r2SCAN+rVV10 gives Ba2Sn2Bi2As (C2/m) (remark: elastically unstable) an elastic constant (C46) of 5.6 GPa.